Relaxed structures from a DFT study of the reaction O-H* + TiBr4 → O-TiBr3* + HBr (first ligand exchange) on hydroxylated anatase TiO2(001), with 4.7 terminal OH per nm²

They can include metastable forms and reference structures, such as a clean host or a free molecule. Learned potentials proposed many of the starting structures, and made any amorphous part.

A slab (Br3H11O78Ti37), relaxed in r2SCAN+rVV10 with the first 63 atoms held:
129
Lattice="11.3252 0 0 0 11.3252 0 0 0 27.5" pbc="T T F"
H 8.209 0.358 6
H 1.219 0.565 6.51
H 5.074 3.08 6.616
O 7.602 0.597 6.709
H 11.316 2.146 6.725
O 0.296 0.587 6.818
O 3.492 0.589 6.821
H 3.692 1.567 6.768
H 7.426 2.144 6.76
O 11.254 3.138 6.788
O 4.137 3.077 6.883
O 7.269 3.125 6.881
O 0.017 5.879 7.621
O 3.733 5.895 7.627
O 7.56 5.909 7.598
O 11.28 9.149 7.622
O 3.805 9.166 7.598
O 7.571 9.197 7.658
Ti 11.31 4.165 8.206
Ti 3.755 10.856 8.22
Ti 7.536 10.867 8.233
Ti 3.772 4.221 8.28
Ti 7.527 4.213 8.252
Ti 11.322 10.812 8.269
Ti -0.001 7.499 8.414
Ti 3.772 7.538 8.405
Ti 7.549 7.511 8.417
O 9.453 11.131 8.65
O 5.666 11.151 8.643
O 1.91 3.917 8.657
O 9.411 4.004 8.693
O 5.644 4.198 8.778
O 5.663 7.532 8.775
O 9.434 7.519 8.785
O 1.884 7.566 8.78
O 1.871 10.9 8.752
O 3.765 3.738 10.233
O 7.541 3.722 10.218
O 11.323 3.737 10.187
O 7.551 11.246 10.197
O 11.315 11.25 10.237
O 3.781 11.277 10.204
O 3.774 7.502 10.328
O 7.546 7.479 10.333
O 11.324 7.494 10.337
Ti 1.874 3.714 10.639
Ti 9.431 3.734 10.633
Ti 5.655 11.305 10.639
Ti 9.438 11.298 10.65
Ti 5.659 3.75 10.664
Ti 1.887 7.501 10.727
Ti 5.658 7.518 10.728
Ti 9.437 7.51 10.728
Ti 1.89 11.271 10.658
O 1.876 1.839 11.058
O 5.665 1.846 11.06
O 9.434 1.844 11.06
O 1.883 5.615 11.093
O 5.657 5.632 11.125
O 9.435 5.617 11.103
O 1.894 9.389 11.119
O 5.66 9.404 11.093
O 9.427 9.398 11.096
O 5.657 11.287 12.603
O 9.444 11.296 12.644
O 1.864 3.718 12.669
O 5.664 3.718 12.696
O 9.443 3.725 12.677
O 1.923 7.504 12.681
O 5.647 7.523 12.695
O 9.403 7.511 12.678
O 1.869 11.293 12.662
Ti 1.889 9.412 13.039
Ti 5.655 9.41 13.032
Ti 9.419 9.419 13.028
Ti 5.659 1.825 13.086
Ti 1.875 1.861 13.116
Ti 9.436 1.874 13.103
Ti 1.913 5.604 13.101
Ti 5.661 5.589 13.118
Ti 9.406 5.61 13.111
O 11.319 9.333 13.413
O 3.771 9.441 13.44
O 7.539 9.413 13.429
O 3.757 1.836 13.532
O 7.563 1.817 13.52
O 0.004 5.624 13.52
O 3.779 5.598 13.537
O 7.536 5.609 13.546
O 11.311 1.796 13.559
O 5.67 1.41 14.966
O 1.905 5.904 15.04
O 9.434 5.902 15.03
O 1.876 9.404 14.99
O 9.434 9.422 14.973
O 5.655 9.479 14.99
O 1.87 1.758 15.109
O 9.426 1.779 15.125
O 5.645 5.856 15.076
Ti 11.315 9.332 15.313
Ti 0.003 5.974 15.44
Ti 7.542 9.42 15.355
Ti 3.77 9.451 15.359
Ti 3.784 1.439 15.506
Ti 7.543 1.411 15.494
Ti 11.312 1.449 15.538
Ti 3.786 6.104 15.519
Ti 7.549 6.083 15.54
O 11.318 11.092 15.995
O 11.301 7.699 16.066
O 3.778 7.781 16.112
O 7.532 7.798 16.136
O 7.611 11.073 16.142
O 3.704 11.075 16.158
O 0.008 4.514 16.515
O 4.125 2.544 16.84
O 7.137 2.533 16.884
H 3.937 3.516 17.003
H 7.518 4.078 17.043
O 3.717 5.052 17.015
O 7.596 5.067 16.957
H 6.192 2.534 17.133
O 11.321 2.135 17.341
H 3.155 5.35 17.758
H 0.225 1.442 17.976
Ti 0.248 3.993 18.239
Br 1.195 6.154 18.884
Br 1.969 2.796 19.454
Br 9.585 3.968 19.453

A slab (Br3H11O78Ti37), relaxed in r2SCAN+rVV10 with the first 63 atoms held:
129
Lattice="11.3252 0 0 0 11.3252 0 0 0 27.5" pbc="T T F"
H 8.209 0.358 6
H 1.219 0.565 6.51
H 5.074 3.08 6.616
O 7.602 0.597 6.709
H 11.316 2.146 6.725
O 0.296 0.587 6.818
O 3.492 0.589 6.821
H 3.692 1.567 6.768
H 7.426 2.144 6.76
O 11.254 3.138 6.788
O 4.137 3.077 6.883
O 7.269 3.125 6.881
O 0.017 5.879 7.621
O 3.733 5.895 7.627
O 7.56 5.909 7.598
O 11.28 9.149 7.622
O 3.805 9.166 7.598
O 7.571 9.197 7.658
Ti 11.31 4.165 8.206
Ti 3.755 10.856 8.22
Ti 7.536 10.867 8.233
Ti 3.772 4.221 8.28
Ti 7.527 4.213 8.252
Ti 11.322 10.812 8.269
Ti -0.001 7.499 8.414
Ti 3.772 7.538 8.405
Ti 7.549 7.511 8.417
O 5.666 11.151 8.643
O 1.909 3.917 8.657
O 9.411 4.004 8.693
O 9.453 11.131 8.65
O 5.644 4.198 8.778
O 5.663 7.532 8.775
O 9.434 7.519 8.785
O 1.884 7.566 8.78
O 1.871 10.9 8.752
O 3.765 3.738 10.233
O 7.541 3.722 10.218
O 11.323 3.737 10.187
O 7.551 11.246 10.197
O 11.315 11.25 10.237
O 3.781 11.277 10.204
O 3.774 7.502 10.328
O 7.546 7.479 10.333
O 11.324 7.494 10.337
Ti 1.874 3.714 10.639
Ti 9.431 3.734 10.633
Ti 5.655 11.305 10.639
Ti 9.438 11.298 10.65
Ti 5.659 3.75 10.664
Ti 1.887 7.501 10.727
Ti 5.658 7.518 10.728
Ti 9.437 7.509 10.728
Ti 1.89 11.271 10.658
O 1.876 1.839 11.058
O 5.665 1.846 11.059
O 9.434 1.844 11.06
O 1.883 5.615 11.093
O 5.657 5.631 11.125
O 9.435 5.617 11.103
O 1.894 9.389 11.119
O 5.66 9.404 11.093
O 9.427 9.398 11.096
O 1.897 11.283 12.635
O 5.655 11.295 12.615
O 9.429 11.294 12.629
O 1.888 3.726 12.668
O 5.641 3.738 12.691
O 9.442 3.734 12.682
O 1.879 7.496 12.704
O 5.654 7.521 12.7
O 9.445 7.52 12.674
Ti 1.894 9.402 13.038
Ti 5.657 9.419 13.029
Ti 9.432 9.415 13.024
Ti 1.897 1.835 13.09
Ti 5.658 1.844 13.096
Ti 9.422 1.858 13.097
Ti 1.881 5.576 13.125
Ti 5.655 5.596 13.132
Ti 9.433 5.601 13.1
O 3.773 9.441 13.432
O 7.549 9.449 13.423
O 11.323 9.452 13.428
O 11.321 1.847 13.515
O 3.772 1.863 13.526
O 7.546 1.869 13.512
O 7.537 5.637 13.533
O 0.011 5.618 13.566
O 3.76 5.654 13.589
O 1.88 1.495 15.002
O 5.663 1.487 15.006
O 9.434 1.573 15.037
O 9.434 5.95 15.001
O 9.439 9.346 14.981
O 1.885 9.396 14.99
O 5.66 9.424 14.977
O 5.672 5.736 15.132
O 1.866 5.657 15.163
Ti 7.549 9.416 15.338
Ti 11.321 9.398 15.329
Ti 3.776 9.404 15.353
Ti 0.008 1.383 15.458
Ti 3.773 1.38 15.505
Ti 7.534 1.392 15.5
Ti 11.301 6.026 15.543
Ti 7.552 6.068 15.516
Ti 3.757 6.012 15.566
O 0.064 7.708 16.047
O 3.781 7.699 16.083
O 7.482 7.747 16.076
O 7.593 11.033 16.145
O 11.292 11.042 16.119
O 3.764 11 16.166
O 0.098 2.576 16.833
O 3.753 2.477 16.851
O 7.454 2.524 16.854
H 3.772 3.459 17.037
H 11.085 4.143 17.057
O 3.829 5.02 17.122
O 10.828 5.106 17.118
O 7.986 5.205 17.061
H 11.094 2.348 17.723
H 7.946 2.615 17.684
H 4.395 5.28 17.859
Ti 9.041 5.362 18.468
Br 9.911 7.524 18.904
Br 9.729 3.195 19.411
Br 7.224 5.528 20.025
